Simulation summary

## periodic bulk crystal of SnF4 (I4/mmm), etch reaction SnF4(s) + 2 Hacac(g) → SnF2(acac)2(g) + 2 HF(g)
RPBE//r2SCAN+rVV10 results
remark: only r2SCAN+rVV10 has a lab check's verdict
overall reaction energy per atom removed: 0.04 eV

## periodic bulk crystal of CuCl2 (C2/m), etch reaction CuCl2(s) + 2 C2H6(g) → Cu(C2H5)2(g) + 2 HCl(g)
rev-vdW-DF2//r2SCAN+rVV10 results
remark: only r2SCAN+rVV10 has a lab check's verdict
overall reaction energy per atom removed: 4.38 eV

## LaF3 (0001) surface, reaction La* + 3 F* + SiI4(g) → La vacancy + LaF2I(g) + SiFI3(g) at a top La atom (originally bonded to 9 F), 1.33 nm² cell
rev-vdW-DF2//r2SCAN+rVV10 results
remark: r2SCAN+rVV10 missed its lab check on which materials etch
overall reaction energy per atom removed: 4.91 eV

## AlF3/α-AlF3(01-12) with one AlF3 unit added, reaction Al* + 3 F* + H(Me2amd)(g) → AlF2(Me2amd)(g) + HF(g) (Me2amd = N,N'-dimethylacetamidinate) at the added Al atom (originally bonded to 5 F), 1.92 nm² cell
RPBE//r2SCAN+rVV10 results
remark: r2SCAN+rVV10 missed its lab check on which materials etch
overall reaction energy per atom removed: 1.56 eV

## adsorbate-free rutile-type TiO2(110), reaction Ti* + 4 Hhfac(g) → Ti vacancy holding 4 H + Ti(hfac)4(g) at a top Ti atom (originally bonded to 5 O), 1.15 nm² cell
RPBE//r2SCAN+rVV10 results
remark: r2SCAN+rVV10 missed its lab check on which materials etch; sensitive to the slab's thickness
overall reaction energy per atom removed: 0.32 eV

## LaCl3(10-10), reaction La* + 3 Cl* + 2 CO(g) → La vacancy + LaCl3(CO)2(g) at a top La atom (originally bonded to 8 Cl), 1.96 nm² cell
rev-vdW-DF2//r2SCAN+rVV10 results
remark: not checked against measurements
overall reaction energy per atom removed: 3.61 eV

## HfF4 (100) surface, reaction Hf* + 4 F* + 2 Hacnac(g) → Hf vacancy + HfF2(acnac)2(g) + 2 HF(g) (acnac = 4-iminopent-2-en-2-olate) at a top Hf atom (originally bonded to 6 F), 1.52 nm² cell
ωB97M-V//r2SCAN+rVV10 results
remark: r2SCAN+rVV10 missed its lab check on which materials etch
overall reaction energy per atom removed: 3.30 eV

## MgF2(110), reaction Mg* + 2 F* + CH4(g) → Mg vacancy + MgF(CH3)(g) + HF(g) at a top Mg atom (originally bonded to 5 F), 1.58 nm² cell
ωB97M-V//r2SCAN+rVV10 results
remark: r2SCAN+rVV10 missed its lab check on which materials etch
overall reaction energy per atom removed: 7.91 eV

## bulk In2O3 (Ia-3), etch reaction 1/2 In2O3(s) + 3 HCl(g) + 2 PMe3(g) → InCl3(PMe3)2(g) + 1.5 H2O(g)
HSE06-D3(BJ)//r2SCAN+rVV10 results
remark: only r2SCAN+rVV10 has a lab check's verdict
overall reaction energy per atom removed: -2.95 eV

## (-111) surface of β-ZrF4, reaction Zr* + 4 F* + 3 CH4(g) → Zr vacancy + ZrF(CH3)3(g) + 3 HF(g) at a top Zr atom (originally bonded to 6 F), 1.80 nm² cell
r2SCAN+rVV10 results
remark: this method missed its lab check on which materials etch
overall reaction energy per atom removed: 10.18 eV

## surface-fluorinated β-Ga2O3(010), 11.6 F nm⁻², reaction Ga* + 3 F* + Zn(C2H5)2(g) → Ga vacancy + GaF2(C2H5)(g) + ZnF(C2H5)(g) at a top Ga atom (originally bonded to 3 F and 2 O), 1.37 nm² cell
r2SCAN+rVV10 results
remark: this method missed its lab check on which materials etch; the surface is metastable, as it has a lower form
overall reaction energy per atom removed: 4.24 eV

## fluorinated α-Al2O3(0001) with 10.2 F/nm², reaction Al* + 3 F* + 2 Hacac(g) → Al vacancy + AlF(acac)2(g) + 2 HF(g) at a top Al atom (originally bonded to 3 F and 3 O), in a rebuilt form of the surface, 1.37 nm² cell
r2SCAN+rVV10 results
remark: this method missed its lab check on which materials etch; the starting site has a lower form; the surface has many rebuilt forms, and lower ones may exist
overall reaction energy per atom removed: 3.62 eV

## (111) surface of β-PbF2, reaction Pb* + 2 F* + CH3OH(g) → Pb vacancy + PbF(OCH3)(g) + HF(g) at a top Pb atom (originally bonded to 7 F), 1.35 nm² cell
r2SCAN+rVV10 results
remark: this method missed its lab check on which materials etch; the vacancy's form may be peculiar to r2SCAN+rVV10
overall reaction energy per atom removed: 3.28 eV

## fluorinated bixbyite Y2O3(111) with 3.1 F/nm², reaction Y* + 3 F* + 2 Hhfac(g) → Y vacancy + YF(hfac)2(g) + 2 HF(g) at a top Y atom (originally bonded to 3 O and 3 F), 1.94 nm² cell
RPBE//r2SCAN+rVV10 results
remark: r2SCAN+rVV10 missed its lab check on which materials etch
overall reaction energy per atom removed: 5.20 eV

## clean (10-10) facet of wurtzite-structure ZnO, reaction Zn* + 2 HCl(g) + CH3CN(g) → Zn vacancy holding 2 H + ZnCl2(CH3CN)(g) at a top Zn atom (originally bonded to 3 O), 1.34 nm² cell
rev-vdW-DF2//r2SCAN+rVV10 results
remark: not checked against measurements
overall reaction energy per atom removed: -1.77 eV

## CdF2 (111) surface, reaction Cd* + 2 F* + CH3COOH(g) → Cd vacancy + CdF(CH3COO)(g) + HF(g) at a top Cd atom (originally bonded to 7 F), 1.50 nm² cell
rev-vdW-DF2//r2SCAN+rVV10 results
remark: r2SCAN+rVV10 missed its lab check on which materials etch
overall reaction energy per atom removed: 3.51 eV

## amorphous HfO2 (6.7 F nm⁻²), reaction Hf* + 4 F* + 4 H2(g) → Hf vacancy + HfH4(g) + 4 HF(g) at a top Hf atom (originally bonded to 5 F and 1 O), 1.19 nm² cell
rev-vdW-DF2//r2SCAN+rVV10 results
remark: r2SCAN+rVV10 missed its lab check on which materials etch; one patch of a glass that a learned potential made; the surface is metastable, as it has a lower form
overall reaction energy per atom removed: 12.82 eV

## periodic bulk crystal of CoCl2 (R-3m), etch reaction CoCl2(s) + H2(g) → CoHCl(g) + HCl(g)
HSE06-D3(BJ)//r2SCAN+rVV10 results
remark: only r2SCAN+rVV10 has a lab check's verdict; a structure isn't fully relaxed
overall reaction energy per atom removed: 3.93 eV

## bulk GaF3 (R-3c), etch reaction GaF3(s) + 3 HI(g) → GaI3(g) + 3 HF(g)
rev-vdW-DF2//r2SCAN+rVV10 results
remark: only r2SCAN+rVV10 has a lab check's verdict
overall reaction energy per atom removed: 0.52 eV

## (100) surface of β-ZrF4, reaction Zr* + 4 F* + 2 SiCl4(g) → Zr vacancy + ZrF2Cl2(g) + 2 SiFCl3(g) at a top Zr atom (originally bonded to 6 F), 1.54 nm² cell
rev-vdW-DF2//r2SCAN+rVV10 results
remark: r2SCAN+rVV10 missed its lab check on which materials etch
overall reaction energy per atom removed: 2.06 eV

## periodic bulk crystal of ZnF2 (P42/mnm), etch reaction ZnF2(s) + 2 CO(g) → ZnF2(CO)2(g)
RPBE//r2SCAN+rVV10 results
remark: only r2SCAN+rVV10 has a lab check's verdict
overall reaction energy per atom removed: 1.15 eV

## bulk ZnCl2 (Pna21), etch reaction ZnCl2(s) + 2 THF(g) → ZnCl2(THF)2(g)
RPBE//r2SCAN+rVV10 results
remark: only r2SCAN+rVV10 has a lab check's verdict
overall reaction energy per atom removed: -0.09 eV

## fluorinated m-HfO2(-111) with 18.3 F/nm², reaction Hf* + 4 F* + 2 Hacac(g) → Hf vacancy + HfF2(acac)2(g) + 2 HF(g) at a top Hf atom (originally bonded to already come out onto the surface, 6.3 Å from its site, and has 6 F), in a rebuilt form of the surface, 1.31 nm² cell
rev-vdW-DF2//r2SCAN+rVV10 results
remark: r2SCAN+rVV10 missed its lab check on which materials etch; the surface has many rebuilt forms, and lower ones may exist; the surface is metastable, as it has a lower form
overall reaction energy per atom removed: 1.90 eV

## AlOF (amorphous), reaction Al* + 3 F* + 2 H(Me2amd)(g) → Al vacancy + AlF(Me2amd)2(g) + 2 HF(g) (Me2amd = N,N'-dimethylacetamidinate) at a top Al atom (originally bonded to 4 F and 2 O), in a rebuilt form of the surface, 1.39 nm² cell
rev-vdW-DF2//r2SCAN+rVV10 results
remark: r2SCAN+rVV10 missed its lab check on which materials etch; one site of one small amorphous model
overall reaction energy per atom removed: 4.92 eV